DFT results

formula, space group, functional, volume per atom [Å3/atom]
SrAg2GeS4, "I222, No. 23", PET-OMat-S (machine-learned potential), 23.2